| Compound | Space group | System | Method | Result |
|---|---|---|---|---|
| YHf2Au7 | P4/nmm | - | r2SCAN | density 15.96 g/cm^3; energy above the convex hull of competing phases 29 meV/atom; E_coh 4.71 eV per atom; electronic density of states at the Fermi level N(EF) 0.26 per eV per atom |
| β-MoGe2 | - | - | r2SCAN | G 151 GPa; Young's modulus 353 GPa |
| ZrGa2Ge | I-4m2 | (101) surface plane | r2SCAN | γ_surf 0.98 J m-2 |
| Ga2AlP3 | Cc | (010) surface plane | r2SCAN | γ_surf 0.94 J m-2 |
| Ru2Ir3B3 | Amm2 | - | r2SCAN | cell volume per atom 11.7 Å³/atom |
| Be2OS | I-42d | (110) surface plane | r2SCAN | γ_surf 0.63 J m-2 |
| Cu2MgZrO4 | P2/m | - | r2SCAN | ΔHf -2.27 eV per atom |
| Fe4GaPb | Amm2 | - | r2SCAN | ΔHf 0.16 eV per atom |
| BaSn3 | P63/mmc | (10-11) surface plane | r²SCAN+rVV10 | E_vac − EF 3.77 eV |
| LaLu(BO3)2 | R-3 | (10-14) surface plane | r2SCAN | VBM depth below vacuum 6.16 eV |
| MgInTe2 | R-3m | (0001) surface plane | r²SCAN+rVV10 | γ_surf 0.11 J m-2 |
| RbFeAs2O7 | P21/c | - | r²SCAN+U | magnetization M 0.00 μ_B/atom |
| Ni6RhZn3Ga2 | P1 | (001) surface plane | r2SCAN | adsorption energy of the undissociated CH4 molecule with the r²SCAN meta-GGA -0.08 eV |
| GaAlAs2 | P63mc | - | HSE06 | calculated bandgap 1.61 eV |
| In4As3P | P-43m | - | r²SCAN+rVV10 | ΔHf -0.35 eV per atom |
| SrLaPSe | P4/mmm | - | HSE06 | calculated bandgap 0.65 eV |